Calculated properties

Pm-3m PrHg(110) on R3m InGaZnO4(11-20)
functional: r²SCAN+rVV10
shortest interatomic distance across the interface: 2.27 angstrom
dipole potential step across the interface: -0.663 eV

Au (111) (Fm$\bar{3}$m) grown on ZnSiO$_{3}$ (100) (C2/c)
functional: r²SCAN+rVV10
shortest interatomic distance across the interface: 2.55 angstrom
dipole potential step across the interface: 0.00125 eV

MgPdF$_{6}$ (0001) (R$\bar{3}$) grown on SiO$_{2}$ (101) (P4$_{1}$2$_{1}$2)
functional: r²SCAN+rVV10
shortest interatomic distance across the interface: 1.58 angstrom

ThSe (100) (Fm$\bar{3}$m) grown on HfSiO$_{4}$ (110) (I4$_{1}$/amd)
functional: r²SCAN+rVV10
shortest interatomic distance across the interface: 2.34 angstrom
dipole potential step across the interface: -1.16 eV